We ran r2SCAN+D3(BJ) on monoclinic Nb2PtS6 (No. 12) and found that its ΔH_f is -1.05 eV per atom.